First-principles data

Q: What does DFT-r2SCAN give for a (100)-oriented surface of Sr2NiH5 [I4mm, no. 107] (film thickness 7.8 Å)?
A: The electron work function is 2.30 eV.

Task: estimate the DFT-PBEsol result for sanguite (KCuCl3) (remark: not the ground state).
Answer: maximum atom-resolved spin moment 0.488 μB

Q: What does DFT-PBEsol give for a (100)-oriented surface of UAs2 [P4/nmm, no. 129] (film thickness 5.9 Å)?
A: The net spin moment is 0.46 Bohr magnetons per atom.

Task: estimate the SCAN+rVV10 result for the (100) surface of KNaCdSnS4 [I-4] (7.0 Å film) (remark: doubtful: it includes the strain energy of another functional's geometry).
Answer: surface energy per unit area 0.40 J/m2

Task: estimate the DFT-r2SCAN result for a (100)-oriented surface of FrPbBi [Imm2, no. 44] (film thickness 10.3 Å).
Answer: E_vac − E_VBM 3.23 eV

Task: estimate the DFT-r2SCAN result for a neutral Si self-interstitial in SnSi6 [C2/m, no. 12] (Sn-rich environment, 42 atoms per supercell).
Answer: defect formation energy 3.72 eV

Q: What does DFT-PBEsol give for the (001) surface of Co8Au [I4/mmm] (3.5 Å film)?
A: The electronic DOS in a window of about ±0.2 eV centered on the Fermi energy is 1.156 states/eV per atom, the near-EF spin polarization is -70.55 % and the maximum atom-resolved spin moment is 1.819 μB.

Q: What does HSE12 give for a (100)-oriented surface of SrInAlTe4 [P4/nbm, no. 125] (film thickness 4.1 Å)?
A: The electron affinity χ is 3.35 eV.

Task: estimate the r2SCAN+SOC result for a (110)-oriented surface of RuPdGa2 [P4/mmm, no. 123] (film thickness 10.8 Å) (remark: doubtful).
Answer: electronic DOS in a window of about ±0.2 eV centered on the Fermi energy 0.414 states/eV per atom

Task: estimate the r2SCAN+rVV10 result for KIrF6 [R-3m, no. 166].
Answer: enthalpy of formation -2.15 eV per atom

Q: What does DFT-r2SCAN give for a (110)-oriented surface of Cr2CoGe [F-43m, no. 216] (film thickness 6.0 Å) (remark: doubtful)?
A: The electron work function is 4.22 eV.

Task: estimate the DFT-r2SCAN result for a Ga substitutional on Ge (site 2 of 7) in Sn3Ge7Si6 [Cm, no. 8] (substitution level 1/14) (remark: doubtful).
Answer: substitution energy E_sub 0.04 eV

Task: estimate the DFT-r2SCAN result for the (100) surface of AgSbS2 [P2/c] (9.8 Å film).
Answer: electron affinity χ 4.17 eV

Q: What does DFT-PBEsol give for CuGe2P3 [Imm2, no. 44]?
A: The mean atomic volume is 19.0 Å3/atom.

Q: What does WC give for the (001) surface of YZr4N4 [I4/m] (4.5 Å film) (remark: doubtful: it includes the strain energy of another functional's geometry)?
A: The surface energy per unit area is 1.72 J/m2.

Q: What does DFT-HSE06 give for a N substitutional on O (site 2 of 4) in Sr4Cr3O10 [I4/mmm, no. 139] (doped with 5% nitrogen) (remark: not the ground state)?
A: The total spin magnetic moment of the cell is 11 μB and the maximum atom-resolved spin moment is 1.933 μB.